{"compound": "reaction Ni(iPr-amd)2* → Ni(iPr-amd)* + iPr-amd* on Al/Ni-terminated NiAl(110) precovered with 2.4 CH3 per nm²", "system": "1.64 nm² cell, iPr-amd: N,N'-diisopropylacetamidinate", "method": "optB88-vdW//rev-vdW-DF2", "remark": "the same calculation in rev-vdW-DF2 missed its lab check on clean surfaces' barriers; any barrier to entering the layer is left out; only an estimate, as no saddle converged", "ETS − E(gas-phase reactant) [eV]": -2.12}
{"compound": "layer-doped Pca21 ZrO2 (Al cation fraction 6.25%, adjacent cation planes parallel to the ab plane filled in succession, charge compensated by vacancies on 1.56% of the O sublattice)", "system": "stress-free, Zr30Al2O63 cell", "method": "HSE06 hybrid DFT", "average low-frequency dielectric constant at constant strain": 25.0, "static relative permittivity εr along the long axis a at constant strain": 20.5, "κ along b (static, fixed strain)": 26.5, "static relative permittivity εr along the polar c-axis at constant strain": 28.0}
{"compound": "NbSi2", "space_group": "P6_222, #180", "system": "O bound to the Si vacancy, O next to 1 Si, including the vacancy's formation, O taken from H2O with release of H2, removed Si referred to the pure element", "method": "r2SCAN meta-GGA", "remark": "not checked against measurements", "heat of solution without zero-point correction [eV]": 2.87, "solution energy E_sol including zero-point energy [eV]": 2.64}
{"compound": "decomposition of adsorbed Si(CH3)3 to adsorbed Si(CH3)2 and adsorbed CH3 on the Co(0001) surface", "method": "harmonic transition-state theory on r2SCAN+rVV10//rev-vdW-DF2", "remark": "the same calculation in rev-vdW-DF2 missed its lab check on barriers", "log₁₀ of the forward rate constant kf (s⁻¹) at 200 °C": 7.1, "log₁₀ of the forward rate constant kf (s⁻¹) at 300 °C": 7.9, "log₁₀ of the forward rate constant kf (s⁻¹) at 400 °C": 8.5, "log10 of the reverse rate coefficient in s⁻¹ per surface site at 300 °C, for unit coverages of the reacting species": 7.1}
{"compound": "corundum-type Ga2O3", "system": "B_Ga center, charge +4, B relaxed off the site", "method": "GGA-PBEsol", "closest B···O contact distance among O atoms adjacent to B or to its site before relaxation [Å]": 1.41, "d(B–O) for the 2nd closest O neighboring B or its starting site [Å]": 1.46, "3rd shortest B–O distance, counting neighbors of B and of its unrelaxed position [Å]": 1.47, "distance r(B–O) to the 4th nearest O (counting atoms neighbouring B or its site before relaxation) [Å]": 1.64, "distance r(B–O) to the 5th nearest O (counting atoms neighbouring B or its site before relaxation) [Å]": 2.44, "closest B···Ga contact distance among Ga atoms adjacent to B or to its site before relaxation [Å]": 2.44}
{"compound": "outward oxygen transport at the (110)-oriented tungsten surface", "system": "the most weakly bound atom of an adsorbed layer of 5.3 O atoms/nm² (3 per cell), with the others left on the surface, from its most stable site up to 2.15 Å deep to that on the surface", "method": "rev-vdW-DF2", "remark": "not checked against measurements; metastable, as a structure with another adatom moved lies lower; the saddle leads to a state with another adatom moved; not the effective barrier, as the route passes a lower minimum that would trap the atom", "ETS − EIS without zero-point energy [eV]": 0.03}
{"compound": "B-O bond of BF2-OSi(OH)3 (model cluster of borosilicate glass) cleaved in water by HF with added H3PO4", "system": "3 further explicit waters, etchant at 1 mol/L, its parts already together, associative path", "method": "r2SCAN-D4/SMD//B3LYP-D4", "remark": "this method missed its lab check; no saddle was found, so a constrained structure stands in for it", "ΔG‡ for B-O bond cleavage via TS3 measured from the separated reactants at 25 °C [kJ/mol]": 35.5}
{"compound": "N on Si's site with added H near the interface of HfO2 on Si(001)", "system": "1.8 Å into the Si from interface 1, the upper (001) face of Si against HfO2", "method": "HSE06 hybrid DFT", "remark": "one site in one model; the passivant doesn't stay bonded at the defect", "net magnetic moment (spin only) in charge state -1 [Bohr magnetons]": 1, "largest atomic Hirshfeld spin population, on Si, charge state -1 [Bohr magnetons]": 0.50}